Task: estimate the PBEsol result for HfMoN2 [P-6m2, No. 187] (remark: doubtful).
Answer: mean distance from the Mo site to its 4 nearest neighbours 2.109 Å